Calculated properties

Calculations on a freestanding 0.72 nm thick membrane with (0001) surface orientation, made of tantalum(III) nitride (P-6m2) (5 atomic layers thick, Ta-terminated top and bottom, top side covered with 6.7 ordered N adatoms per nm²) with DFT-r2SCAN yield a N height above the topmost atom of the film of 1.04 Å and a shortest N(ads)–Ta interatomic distance of 1.94 Å.